(11-1)-oriented PtMg7Ca24O32 surface (#12) / r²SCAN / surface energy per unit area: 1.17 J m⁻²